| Compound | Symmetry | System | Theory | Calculated E_gap [eV] |
|---|---|---|---|---|
| monoclinic MoSi3C4 | Cm | (010) surface, thickness t = 7.7 Å | HSE06 | 0.0 |
| orthorhombic MoPd2 | Cmcm | (100) surface, thickness t = 8.2 Å | SOGGA | 0.0 |
| monoclinic Pb4SnSe5 | C2/m | (100) surface, thickness t = 12.4 Å | PBEsol | 0.6 |
| triclinic Cd2CuP2O8 | P-1 | (001) surface, thickness t = 13.0 Å | r²SCAN+D3(BJ)-ATM | 1.8 |
| tetragonal CaMgY2 | P4/mmm | (110) surface, thickness t = 5.3 Å | HSE12s | 0.0 |
| trigonal BaCaAg2Zn2 | P-3m1 | - | PBEsol | 0.0 |
| trigonal Ca2PbBr6 | P-31m | (10-10) surface, thickness t = 12.6 Å | PBEsol+D3(BJ) | 3.6 |
| tetragonal Sc5Pt4Sn | P4/mmm | - | LDA | 0.0 |